DFT results

At the LAK on r²SCAN geometries level, an O vacancy (charge +1; the missing O was bonded to 1 Ga and 2 Zn; nearest metals Ga at 1.7 Å, Zn at 2.1 Å, Zn at 2.4 Å, Ga at 3.2 Å and Ga at 3.4 Å) in amorphous InGaZnO4 (remark: not checked against measurements; a learned potential made the glass; it may ionize in a larger cell; this form is never the stable one in HSE06) shows a standard deviation σ of the entire In, Ga and H hyperfine pattern in ESR of 90.1 mT, an rms width of the whole ESR spectrum from In, Ga and H hyperfine coupling with the dominant nucleus omitted of 26.8 mT and a spin-density participation ratio normalised to a cell of about 170 atoms of 0.038.
At the HSE06 on r²SCAN geometries level, interstitial H (charge 0; as H on metal; nearest metals Zn at 1.7 Å, Ga at 2.0 Å, Zn at 2.3 Å, Ga at 2.5 Å and Ga at 3.4 Å) in non-crystalline In–Ga–Zn oxide with [In]:[Ga]:[Zn] = 1:1:2 (remark: not checked against measurements; a learned potential made the glass; the structure isn't a minimum in HSE06; this form is never the stable one in HSE06) shows a standard deviation σ of the entire In, Ga and H hyperfine pattern in ESR of 16.7 mT, an rms width of the whole ESR spectrum from In, Ga and H hyperfine coupling with the dominant nucleus omitted of 7.4 mT and a spin-density participation ratio normalised to a cell of about 160 atoms of 0.035.
At the LAK on r²SCAN geometries level, an O vacancy holding two H (charge +1; as two H on metals; the missing O was bonded to 3 Ga and 1 Zn; nearest metals Ga at 1.8 Å, Ga at 2.0 Å, Ga at 2.4 Å, Zn at 2.5 Å and Ga at 3.5 Å) in non-crystalline In–Ga–Zn oxide with [In]:[Ga]:[Zn] = 1:4:1 (remark: not checked against measurements; a learned potential made the glass; the structure isn't a minimum in HSE06; this form is never the stable one in HSE06) shows a standard deviation σ of the entire In, Ga and H hyperfine pattern in ESR of 19.1 mT, an rms width of the whole ESR spectrum from In, Ga and H hyperfine coupling with the dominant nucleus omitted of 1.9 mT and a spin-density participation ratio normalised to a cell of about 170 atoms of 0.028.
At the HSE06 on r²SCAN geometries level, an O vacancy holding one H (charge 0; as H on metal; the missing O was bonded to 3 Ga and 1 Zn; nearest metals Ga at 1.6 Å, Ga at 1.9 Å, Ga at 2.3 Å, Zn at 2.7 Å and Ga at 3.4 Å) in gallium zinc oxide (amorphous, 5 Ga per 1 Zn) (remark: not checked against measurements; a learned potential made the glass; this form is never the stable one in HSE06) shows a standard deviation σ of the entire In, Ga and H hyperfine pattern in ESR of 90.3 mT, an rms width of the whole ESR spectrum from In, Ga and H hyperfine coupling with the dominant nucleus omitted of 27.8 mT and a spin-density participation ratio normalised to a cell of about 170 atoms of 0.036.
According to LAK on r²SCAN geometries, an O vacancy (charge +1; the missing O was bonded to 3 Ga; nearest metals Ga at 1.7 Å, Ga at 1.9 Å, Ga at 2.1 Å, Ga at 3.0 Å and Ga at 3.5 Å) in non-crystalline Ga₂O₃ (remark: not checked against measurements; a learned potential made the glass; this form is never the stable one in HSE06) has a standard deviation σ of the entire In, Ga and H hyperfine pattern in ESR of 70.1 mT, an rms width of the whole ESR spectrum from In, Ga and H hyperfine coupling with the dominant nucleus omitted of 13.1 mT and a spin-density participation ratio normalised to a cell of about 180 atoms of 0.042.
At the DFT-r2SCAN level, an O vacancy holding one H (charge 0; as H on metal; the missing O was bonded to 1 In, 1 Ga and 1 Zn; nearest metals Zn at 1.9 Å, In at 2.2 Å, Ga at 2.9 Å, Zn at 3.3 Å and Zn at 3.7 Å) in non-crystalline In–Ga–Zn oxide with [In]:[Ga]:[Zn] = 1:3:2 (remark: not checked against measurements; a learned potential made the glass; this form is never the stable one in HSE06) shows a standard deviation σ of the entire In, Ga and H hyperfine pattern in ESR of 277.5 mT, an rms width of the whole ESR spectrum from In, Ga and H hyperfine coupling with the dominant nucleus omitted of 21.5 mT and a spin-density participation ratio normalised to a cell of about 170 atoms of 0.054.
According to DFT-r2SCAN, an O vacancy (charge +1; the missing O was bonded to 3 In and 1 Zn; nearest metals Zn at 2.0 Å, In at 2.1 Å, In at 2.5 Å, In at 3.0 Å and Zn at 3.6 Å) in non-crystalline In–Ga–Zn oxide with [In]:[Ga]:[Zn] = 4:2:3 (remark: not checked against measurements; a learned potential made the glass; it may ionize in a larger cell; this form is never the stable one in HSE06) has a standard deviation σ of the entire In, Ga and H hyperfine pattern in ESR of 250.1 mT, an rms width of the whole ESR spectrum from In, Ga and H hyperfine coupling with the dominant nucleus omitted of 44.7 mT and a spin-density participation ratio normalised to a cell of about 170 atoms of 0.091.
According to DFT-r2SCAN, an O vacancy holding one H (charge 0; as H on metal; the missing O was bonded to 1 In and 2 Ga; nearest metals Ga at 1.6 Å, Ga at 1.7 Å, In at 2.9 Å, Ga at 3.1 Å and Ga at 3.2 Å) in amorphous In-Ga oxide (In:Ga = 1:2) (remark: not checked against measurements; a learned potential made the glass; this form is never the stable one in HSE06) has a standard deviation σ of the entire In, Ga and H hyperfine pattern in ESR of 145.1 mT, an rms width of the whole ESR spectrum from In, Ga and H hyperfine coupling with the dominant nucleus omitted of 64.0 mT and a spin-density participation ratio normalised to a cell of about 180 atoms of 0.042.
At the LAK on r²SCAN geometries level, an O vacancy (charge +1; the missing O was bonded to 3 In and 1 Ga; nearest metals Ga at 1.8 Å, In at 2.4 Å, In at 2.4 Å, In at 2.5 Å and Ga at 3.6 Å) in non-crystalline In–Ga–Zn oxide with [In]:[Ga]:[Zn] = 2:1:2 (remark: not checked against measurements; a learned potential made the glass; this form is never the stable one in HSE06) shows a standard deviation σ of the entire In, Ga and H hyperfine pattern in ESR of 97.7 mT, an rms width of the whole ESR spectrum from In, Ga and H hyperfine coupling with the dominant nucleus omitted of 12.6 mT and a spin-density participation ratio normalised to a cell of about 160 atoms of 0.037.
At the DFT-r2SCAN level, an O vacancy (charge +1) in gallium zinc oxide (amorphous, 1 Ga per 5 Zn) (remark: not checked against measurements; a learned potential made the glass; such forms are almost never the stable ones; some sites may ionize in a larger cell; some sites aren't minima in HSE06) shows a standard deviation σ of the entire electron paramagnetic resonance spectrum due to indium, gallium and hydrogen hyperfine splittings, mean of 30 sites of 29.4 mT, a narrowest overall EPR linewidth (standard deviation) from In, Ga and H hyperfine interactions across 30 sites of 0.2 mT, an rms width of the whole ESR spectrum from In, Ga and H hyperfine splittings (largest of 30 sites) of 80.8 mT and a site-to-site scatter (1σ, 30 sites) in the standard deviation of the entire EPR pattern arising from In, Ga and H hyperfine interactions of 29.5 mT.
According to LAK on r²SCAN geometries, an O vacancy (charge +1; the missing O was bonded to 4 In; nearest metals In at 2.1 Å, In at 2.2 Å, In at 2.3 Å, In at 2.7 Å and Ga at 3.6 Å) in indium gallium oxide (amorphous, 2 In per 1 Ga) (remark: not checked against measurements; a learned potential made the glass; this form is never the stable one in HSE06) has a standard deviation σ of the entire In, Ga and H hyperfine pattern in ESR of 227.6 mT, an rms width of the whole ESR spectrum from In, Ga and H hyperfine coupling with the dominant nucleus omitted of 112.3 mT and a spin-density participation ratio normalised to a cell of about 180 atoms of 0.055.
According to LAK on r²SCAN geometries, an O vacancy (charge +1) in gallium zinc oxide (amorphous, 1 Ga per 2 Zn) (remark: not checked against measurements; a learned potential made the glass; such forms are almost never the stable ones; some sites may ionize in a larger cell; some sites aren't minima in HSE06) has a standard deviation σ of the entire electron paramagnetic resonance spectrum due to indium, gallium and hydrogen hyperfine splittings, mean of 26 sites of 51.0 mT, a narrowest overall EPR linewidth (standard deviation) from In, Ga and H hyperfine interactions across 26 sites of 1.0 mT, an rms width of the whole ESR spectrum from In, Ga and H hyperfine splittings (largest of 26 sites) of 153.1 mT and a site-to-site scatter (1σ, 26 sites) in the standard deviation of the entire EPR pattern arising from In, Ga and H hyperfine interactions of 38.4 mT.
At the DFT-r2SCAN level, an O vacancy (charge +1; the missing O was bonded to 4 In; nearest metals In at 1.9 Å, In at 2.3 Å, In at 2.5 Å, In at 2.7 Å and In at 3.6 Å) in non-crystalline In–Ga–Zn oxide with [In]:[Ga]:[Zn] = 2:1:1 (remark: not checked against measurements; a learned potential made the glass; this form is never the stable one in HSE06) shows a standard deviation σ of the entire In, Ga and H hyperfine pattern in ESR of 242.4 mT, an rms width of the whole ESR spectrum from In, Ga and H hyperfine coupling with the dominant nucleus omitted of 39.2 mT and a spin-density participation ratio normalised to a cell of about 170 atoms of 0.057.
According to HSE06 on r²SCAN geometries, an O vacancy (charge +1; the missing O was bonded to 1 In and 2 Zn; nearest metals Zn at 1.9 Å, Zn at 1.9 Å, In at 2.3 Å, Zn at 2.8 Å and Zn at 3.1 Å) in non-crystalline In–Ga–Zn oxide with [In]:[Ga]:[Zn] = 5:1:6 (remark: not checked against measurements; a learned potential made the glass; it may ionize in a larger cell; this form is never the stable one in HSE06) has a standard deviation σ of the entire In, Ga and H hyperfine pattern in ESR of 29.7 mT, an rms width of the whole ESR spectrum from In, Ga and H hyperfine coupling with the dominant nucleus omitted of 19.3 mT and a spin-density participation ratio normalised to a cell of about 160 atoms of 0.078.
At the DFT-r2SCAN level, interstitial H (charge 0; as H on metal; nearest metals Zn at 1.7 Å, Zn at 2.8 Å, Ga at 3.2 Å, Ga at 3.3 Å and Ga at 3.4 Å) in gallium zinc oxide (amorphous, 2 Ga per 1 Zn) (remark: not checked against measurements; a learned potential made the glass; this form is never the stable one in HSE06) shows a standard deviation σ of the entire In, Ga and H hyperfine pattern in ESR of 17.3 mT, an rms width of the whole ESR spectrum from In, Ga and H hyperfine coupling with the dominant nucleus omitted of 0.6 mT and a spin-density participation ratio normalised to a cell of about 170 atoms of 0.026.
According to DFT-r2SCAN, interstitial H (charge 0; as H on metal; nearest metals Zn at 2.2 Å, In at 2.5 Å, In at 2.6 Å, In at 2.9 Å and Zn at 3.0 Å) in indium zinc oxide (amorphous, 1 In per 2 Zn) (remark: not checked against measurements; a learned potential made the glass; the structure isn't a minimum in HSE06; this form is never the stable one in HSE06) has a standard deviation σ of the entire In, Ga and H hyperfine pattern in ESR of 26.1 mT, an rms width of the whole ESR spectrum from In, Ga and H hyperfine coupling with the dominant nucleus omitted of 15.3 mT and a spin-density participation ratio normalised to a cell of about 160 atoms of 0.026.
At the DFT-r2SCAN level, an O vacancy (charge +1; the missing O was bonded to 2 In and 1 Zn; nearest metals In at 2.1 Å, In at 2.3 Å, Zn at 2.3 Å, In at 3.0 Å and In at 3.2 Å) in non-crystalline In–Ga–Zn oxide with [In]:[Ga]:[Zn] = 2:1:3 (remark: not checked against measurements; a learned potential made the glass; this form is never the stable one in HSE06) shows a standard deviation σ of the entire In, Ga and H hyperfine pattern in ESR of 341.5 mT, an rms width of the whole ESR spectrum from In, Ga and H hyperfine coupling with the dominant nucleus omitted of 20.4 mT and a spin-density participation ratio normalised to a cell of about 160 atoms of 0.051.
According to DFT-r2SCAN, an O vacancy holding one H (charge 0; as H on metal; the missing O was bonded to 3 Ga; nearest metals Ga at 1.8 Å, Ga at 1.9 Å, Ga at 2.3 Å, Zn at 3.1 Å and Zn at 3.2 Å) in gallium zinc oxide (amorphous, 1 Ga per 1 Zn) (remark: not checked against measurements; a learned potential made the glass; this form is never the stable one in HSE06) has a standard deviation σ of the entire In, Ga and H hyperfine pattern in ESR of 69.2 mT, an rms width of the whole ESR spectrum from In, Ga and H hyperfine coupling with the dominant nucleus omitted of 26.8 mT and a spin-density participation ratio normalised to a cell of about 160 atoms of 0.043.
At the HSE06 on r²SCAN geometries level, an O vacancy holding two H (charge +1; as two H on metals; the missing O was bonded to 1 In and 3 Ga; nearest metals Ga at 2.1 Å, Ga at 2.3 Å, In at 2.3 Å, Ga at 2.9 Å and In at 3.6 Å) in indium gallium oxide (amorphous, 1 In per 5 Ga) (remark: not checked against measurements; a learned potential made the glass; the structure isn't a minimum in HSE06; this form is never the stable one in HSE06) shows a standard deviation σ of the entire In, Ga and H hyperfine pattern in ESR of 22.8 mT, an rms width of the whole ESR spectrum from In, Ga and H hyperfine coupling with the dominant nucleus omitted of 7.4 mT and a spin-density participation ratio normalised to a cell of about 180 atoms of 0.019.
According to LAK on r²SCAN geometries, an O vacancy (charge +1; the missing O was bonded to 1 In and 3 Zn; nearest metals Zn at 2.0 Å, Zn at 2.2 Å, In at 2.4 Å, Zn at 2.8 Å and Zn at 3.4 Å) in indium zinc oxide (amorphous, 1 In per 3 Zn) (remark: not checked against measurements; a learned potential made the glass; it may ionize in a larger cell; this form is never the stable one in HSE06) has a standard deviation σ of the entire In, Ga and H hyperfine pattern in ESR of 12.9 mT, an rms width of the whole ESR spectrum from In, Ga and H hyperfine coupling with the dominant nucleus omitted of 11.0 mT and a spin-density participation ratio normalised to a cell of about 150 atoms of 0.076.
According to HSE06 on r²SCAN geometries, an O vacancy (charge +1; the missing O was bonded to 1 In, 1 Ga and 2 Zn; nearest metals Ga at 1.9 Å, Zn at 2.0 Å, Zn at 2.3 Å, In at 2.8 Å and Ga at 3.5 Å) in non-crystalline In–Ga–Zn oxide with [In]:[Ga]:[Zn] = 1:3:6 (remark: not checked against measurements; a learned potential made the glass; this form is never the stable one in HSE06) has a standard deviation σ of the entire In, Ga and H hyperfine pattern in ESR of 41.5 mT, an rms width of the whole ESR spectrum from In, Ga and H hyperfine coupling with the dominant nucleus omitted of 8.4 mT and a spin-density participation ratio normalised to a cell of about 150 atoms of 0.051.
According to DFT-r2SCAN, an O vacancy (charge +1; the missing O was bonded to 3 In and 1 Zn; nearest metals In at 2.1 Å, In at 2.5 Å, Zn at 2.6 Å, In at 2.9 Å and Zn at 3.4 Å) in indium zinc oxide (amorphous, 1 In per 1 Zn) (remark: not checked against measurements; a learned potential made the glass; it may ionize in a larger cell; this form is never the stable one in HSE06) has a standard deviation σ of the entire In, Ga and H hyperfine pattern in ESR of 414.6 mT, an rms width of the whole ESR spectrum from In, Ga and H hyperfine coupling with the dominant nucleus omitted of 36.8 mT and a spin-density participation ratio normalised to a cell of about 160 atoms of 0.052.
At the LAK on r²SCAN geometries level, an O vacancy (charge +1; the missing O was bonded to 2 In, 1 Ga and 1 Zn; nearest metals Ga at 1.6 Å, In at 2.2 Å, In at 2.3 Å, Zn at 2.6 Å and Ga at 3.2 Å) in non-crystalline In–Ga–Zn oxide with [In]:[Ga]:[Zn] = 3:1:1 (remark: not checked against measurements; a learned potential made the glass; the structure isn't a minimum in HSE06; it may ionize in a larger cell; this form is never the stable one in HSE06) shows a standard deviation σ of the entire In, Ga and H hyperfine pattern in ESR of 96.9 mT, an rms width of the whole ESR spectrum from In, Ga and H hyperfine coupling with the dominant nucleus omitted of 23.7 mT and a spin-density participation ratio normalised to a cell of about 170 atoms of 0.039.
At the DFT-r2SCAN level, interstitial H (charge 0; with a neutral H atom or a hole on O) in non-crystalline In–Ga–Zn oxide with [In]:[Ga]:[Zn] = 1:1:4 (remark: not checked against measurements; a learned potential made the glass; such forms are almost never the stable ones; most sites ionize in HSE06) shows a standard deviation σ of the entire electron paramagnetic resonance spectrum due to indium, gallium and hydrogen hyperfine splittings, mean of 8 sites of 15.2 mT, a narrowest overall EPR linewidth (standard deviation) from In, Ga and H hyperfine interactions across 8 sites of 11.2 mT, an rms width of the whole ESR spectrum from In, Ga and H hyperfine splittings (largest of 8 sites) of 25.3 mT and a site-to-site scatter (1σ, 8 sites) in the standard deviation of the entire EPR pattern arising from In, Ga and H hyperfine interactions of 4.7 mT.